With r2SCAN+rVV10, we obtain for the band of the bend of GeH bonded to three Si (2 modes per cell) at the reacting site after the step SiH3CH3(g) → SiH2CH3* + H* (at neighbouring atoms of two dimers in one row (bare Ge and bare Ge)) on bare Si(001)-2×1 (simulation cell of 2.4 nm²) (remark: the product may have lower forms) a mean harmonic wavenumber weighted by IR intensity of 571 cm^-1 and a harmonic frequency with H replaced by D of 406 cm^-1.